First-principles data

zb-ZnS(110) with one H₂S per outermost Zn, 1/3 dissociated into SH + H, surface S atom (bonded to 2 H and Zn; donating an H bond to Cl, donating an H bond to S; level with the adsorbate-free surface's top heavy atom) beside reacted HCl (split into Cl (on Zn) and H (on S)), at a coverage of 0.82/nm²; HSE06 ΔSCF on r2SCAN+rVV10 geometries (remark: its lab check passed, but had no case like this; the surface is metastable, as it has a lower form; other products may be lower); S 2p3/2 BE (vs. E_vac of the adsorbate-free surface, one-point calibration to experiment) 168.72 eV; ΔEB(S 2p3/2) relative to the substrate line 2.36 eV